First-principles data

- Ru(0001) (clean surface), reaction HfCl4 → HfCl3* + Cl* at a full inhibitor layer of pivalic acid (bound by tBuCOOH → C5H9O2* + ½ H2; 3.8 per nm²), less one molecule per cell,, supercell area of 1.57 nm²: r²SCAN+rVV10 (remark: the inhibitors move aside, over an unknown barrier) TS bond length of the reacting Hf–Cl pair 3.14 Å, TS bond length of the reacting Hf–Ru pair 2.50 Å, TS bond length of the reacting Cl–Ru pair 2.55 Å
- the aqueous cleavage of the Si-N bond of Si(OH)3-NH2 (a cluster model of silicon nitride) by water, 3 further explicit waters, in pure water, associative path: LC-ωPBE-D3(BJ)/SMD//B3LYP-D4 (remark: this method missed its lab check; the change with temperature is unreliable; ωB97M-V's Si-N barriers are far below those from measured etch rates) log10 of the per-bond transition state theory rate in s⁻¹ at 80 °C in pure H2O 3.6, log10 of the per-bond transition state theory rate in s⁻¹ at 160 °C in pure H2O 3.7
- amorphous In-Ga-Zn-O (In:Ga:Zn = 1:1:2), O atom (neighbours Zn at 1.89 Å (which has 4 O), Zn at 1.93 Å (4 O), Zn at 2.04 Å (4 O), Zn at 2.40 Å (5 O)), defect-free quenched configuration #2, spectral broadening 1 eV, measured ZnO peak used as the energy calibration standard: r²SCAN with half a core hole (remark: not checked against measurements; a learned potential made the glass) O K-edge absorption cross section at the 1st of 2 peaks 1.41 Mb, σ_peak (O K-edge, 2nd of 2 peaks) 0.60 Mb
- the gas-phase dissociation IrH2F2 → IrHF2 + H: CCSD(T)//ωB97X-D3(BJ) (remark: not checked against measurements) BDE(0 K) 2.55 eV
- bare monoclinic HfO2(-111), ordered monolayer of the sulfonic acid C12H26O3S (R-SO3H → RSO3* + H*, R = dodecyl, H* on a surface anion): BEEF-vdW on rev-vdW-DF2 geometries (remark: not checked against measurements; a small difference, which magnifies errors) ΔE_rxn per additional molecule for a coverage change from 2.29 to 4.58 nm⁻² (exothermic if negative) -1.3 eV
- α-cristobalite SiO2(101) with 4.9 NH2 per nm², band of the skeletal bend at N bonded to two C and Hf (mixed with the skeletal bend at Hf bonded to five N; the higher in wavenumber of 2 such; 2 modes per cell) at the reacting site after the step N-H* + Hf(NEtMe)4 → N-Hf(NEtMe)3* + HNEtMe, 1.6 nm² cell: r²SCAN+rVV10 (remark: one of several forms of this termination; the product may have lower forms) weight of the assigned motion in the band 45 %
- initially bare Si0.5Ge0.5(100), with buckled dimers (p(2×2)), after adsorbing 6.5 Br per nm², removal of one surface atom as GeBr4(g), 1.23 nm² cell: HSE06//r²SCAN+rVV10 (remark: not checked against measurements; an upper bound; one random arrangement of the alloy) energy cost of removal at the easiest site found, with any ligands abstracted from the surface 6.04 eV
- molybdenum disilicide (MoSi₂), [33̄1]-oriented step edge on the (110) face, C11b structure, unreconstructed, one layer high, from the vicinal (5 4 -3) surface with terraces 10.2 Å wide, mean over the Si atoms with 9 neighbours within 3.13 Å: PBEsol displacement u⊥ from the bulk lattice site (normal to the vicinal plane, positive outwards) 0.14 Å, average relative bond-length change Δd/d_bulk 0.8 %
- gas-phase dissociative electron attachment e⁻ + ZrCl(OMe)2 → ZrCl(OMe)⁻ + OCH3: ωB97M-V//ωB97X-D3(BJ) (remark: not checked against measurements) Eth (thermochemical, 0 K) 4.08 eV
- vacancy-compensated Mn-doped Pca2₁ ZrO₂, Mn on 3.12% of cation sites and vacancies on 1.56% of O sites, zero pressure, one Zr₃₁MnO₆₃ SQS: r2SCAN tr(ε^S)/3 (static, relative) 25.7, κ along the long axis a (static, fixed strain) 21.7, εb at fixed strain (static) 27.3, low-frequency dielectric constant along [001], the polar axis, at constant strain 28.1
- non-crystalline InGaZnO₄ formed by cooling at 3 kelvin per picosecond, O atom (bonded to 3 In and 1 Zn; 2.95 Å from the defect) at interstitial H (charge -1; as a hydroxyl; nearest metals Zn at 2.5 Å, Ga at 2.7 Å, Ga at 2.8 Å, Zn at 2.8 Å and In at 2.9 Å): LAK on r²SCAN geometries (remark: such values missed their lab check; a learned potential made the glass; metals trap two of the electrons, and in HSE06 such forms are almost never as stable as charge +1; the sign means little, as η is near 1) ¹⁷O NMR quadrupolar coupling parameter C_Q 1.29 MHz
- beta-Si3N4 [P63/m], P on N's site, charge -1, spin 1/2, on the N site with 3 Si at a mean 1.74 Å, about C1 symmetry, nucleus: Si with 4 N at 1.70 to 1.74 Å, 3.19 Å from the atom with the most spin: PBEsol on HSE06 geometries (remark: this charge is never the stable one) site spin magnetisation (Voronoi-cell integration) 0.034 electrons
- bare Rh(111) slab, C atom (in C8H24N4Ta; bonded to 3 H and N; one of 8 alike) of reacted Ta(NMe2)5 (split into C8H24N4Ta (on Rh) and C2H6N (on Rh)), surface coverage 1.01 nm⁻²: r²SCAN+rVV10 (remark: other products may be lower) shortest C–H bond 1.09 Å, largest bonded C–H distance 1.10 Å, bond distance R(C–N) 1.44 Å, z − z(top heavy atom of the adsorbate-free surface) 5.2 Å
- C [Fd-3m], interstitial N, charge 0, spin 1/2, about C2v symmetry, nucleus: C with 1 N at 1.38 Å and 3 C at 1.49 to 1.60 Å, 2.17 Å from the atom with the most spin, mean of 2 alike: r²SCAN on HSE06 geometries site spin magnetisation (Voronoi-cell integration) 0.037 electrons
- polar o-phase ZrO₂ with Ce replacing 12.5% of the cations plane by plane, in adjacent cation planes normal to its b axis, homogeneous switching, Pca2_1 → Pbcm → Pca2_1 with O crossing the cation planes, stress-free Zr₂₈Ce₄O₆₄ cell: r²SCAN+rVV10 (remark: not checked against measurements) barrier height for polarization switching 129.5 meV per formula unit, energy of the polarization-reversed state with respect to the starting state, for a fixed dopant arrangement -0.2 meV per formula unit, ferroelectric polarization Ps along c, half of the total reversal 2P_s 72.0 μC/cm²
- monoclinic P21/c Hf₀.₅Zr₀.₅O₂ with 6.25% cation-site La doping and 1.56% of O sites vacant for charge compensation, coherent with the (111) plane of the polar phase at +3% biaxial strain, in its own most stable orientation, one SQS supercell (Hf₁₅Zr₁₅La₂O₆₃): r²SCAN+rVV10 average transverse effective charge Z*T of La 4.32 e, average transverse effective charge Z*T of Hf 5.17 e, average transverse effective charge Z*T of Zr 5.24 e, average transverse effective charge Z*T of O -2.62 e
- BuSH adsorbed on bare Ir(111), molecular adsorption, coverage 0.98 nm⁻²: r²SCAN+rVV10 d_min(S_ads-Ir_surf) 2.31 Å, maximum change in C–H bond length upon adsorption 0.018 Å, maximum change in S–C bond length upon adsorption 0.018 Å, maximum change in S–H bond length upon adsorption 0.011 Å
- the gas-phase dissociation P(tBu)Cl2⁻ → P(tBu)Cl⁻ + Cl: ωB97M-V//ωB97X-D3(BJ) (remark: not checked against measurements) fragmentation energy at 0 K 2.97 eV
- trimolybdenum silicide (Mo₃Si) [No. 223], unsupported 0.46-nm-thick nanosheet with (111) faces, made, 7 atomic layers, Si-terminated on both sides, T = 300 K, transport along [101̄], projected onto atomic spheres: r2SCAN relative contribution of atomic layer 1 from the top (silicon) to the ballistic conductance 0.9 %, relative contribution of atomic layer 2 from the top (molybdenum) to the ballistic conductance 34.4 %, relative contribution of atomic layer 3 from the top (silicon) to the ballistic conductance 1.1 %, relative contribution of atomic layer 4 from the top (molybdenum) to the ballistic conductance 24.0 %, relative contribution of atomic layer 5 from the top (silicon) to the ballistic conductance 0.9 %, relative contribution of atomic layer 6 from the top (molybdenum) to the ballistic conductance 37.6 %
- InAl₇N₈ [No. 8], K incorporated on the Al sublattice (KAl), ordered alloy, lattice site 2a, coordination shell N ×4 at avg. 1.91 Å, Δμ(K) = -1.32 eV, Δμ(Al) = -3.06 eV w.r.t. the pure elements: r²SCAN with HSE06 band edges + a polaron self-interaction correction (remark: a lower state may be missing; not converged with the cell's size; not checked against measurements) E_form at the VBM (q = -1) 8.27 eV, formation energy for EF in the middle of the band gap 6.00 eV
- planar layered-hexagonal ZnO, constrained flat, +2% biaxial strain relative to the wurtzite phase's (0001) plane: r²SCAN+rVV10 average Bader charge of Zn 1.31 e, average Bader charge of O -1.31 e
- breaking of the Si-C bond in a cluster model of SiC or SiCO, Si(OH)₃-CH₂SiH₃, through acid hydrolysis with H₃O⁺ in water, 1 further explicit water, etchant at 1 mol/L, dissociative path: ωB97M-V/C-PCM//B3LYP-D4 (remark: this method missed its lab check; the change with temperature is unreliable; with so few waters the separated reactants lie too high, so the etchant seems too reactive) log10 of the Eyring rate constant per bond (s⁻¹) at 80 °C and 1 M etchant -9.6, log10 of the Eyring rate constant per bond (s⁻¹) at 160 °C and 1 M etchant -6.9
- (131) twin boundary in C54 TiSi₂, with a the shortest axis and c the longest: r2SCAN nearest-neighbor Si-Si distance (shortest) 2.42 Å, nearest-neighbour Si–Ti spacing (minimum) 2.49 Å, nearest-neighbor Ti-Ti distance (shortest) 3.11 Å
- gas-phase reaction ZrCl4(NH3) → ZrCl4 + NH3: a collision-limit estimate on CCSD(T)//PBE0-D3(BJ) (remark: not checked against measurements) log10 k∞ (s⁻¹), upper bound, 200 °C 6.7, log10 k∞ (s⁻¹), upper bound, 300 °C 8.5, log10 k∞ (s⁻¹), upper bound, 400 °C 9.7